Simulation summary

## a-SiO2 functionalized with OH at 4.1 groups/nm², C atom (in a molecule with no bond to the surface; bonded to 2 H and 2 C; one of 2 alike) of intact adsorbed trimethyl(pyrrolidino)silane, 0.69 nm⁻² coverage
r2SCAN ΔSCF on r2SCAN+rVV10 geometries results
remark: its lab check passed, but had no case like this; one small patch, and a learned potential made the glass; the surface is metastable, as it has a lower form; at best metastable, as a reacted form is lower
carbon 1s ionisation energy referred to the adsorbate-free surface's vacuum level after calibration against a single measured line: 290.14 eV

## gaseous trimethyl(pyrrolidino)silane (SiMe3(NC4H8)), C atom (bonded to 3 H and Si; one of 3 alike), isolated-molecule calculation
r2SCAN ΔSCF on r2SCAN+rVV10 geometries results
C 1s BE (vs. E_vac, one-point calibration to experiment): 289.58 eV
ΔE_B(C 1s) relative to C bound to 4 H in CH4(g): -1.26 eV
C 1s initial-state shift vs. C bound to 4 H in CH4(g): -0.33 eV
final-state component ΔE_final of the C 1s shift from C bonded to 4 H in CH4 gas: -0.93 eV

## bare TiN(100), C atom (bonded to 3 H and C; one of 2 alike) of intact adsorbed acetylacetone (enol), coverage 0.86 per nm²
RPBE ΔSCF on r2SCAN+rVV10 geometries results
remark: its lab check passed, but had no case like this; the hole is probably overscreened in this small cell
C 1s binding energy (referenced to the Fermi level, calibrated to one measured line): 285.29 eV

## bare α-Al2O3(0001), C atom (in C4H10Ga; bonded to 3 H and C; C-C 1.53 Å) of reacted GaEt3 (split into C4H10Ga (on Al and O) and C2H5 (on Al)), coverage 0.73 per nm²
PBEsol ΔSCF on r2SCAN+rVV10 geometries results
remark: its lab check passed, but had no case like this; other products may be lower
carbon 1s ionisation energy referred to the adsorbate-free surface's vacuum level after calibration against a single measured line: 290.94 eV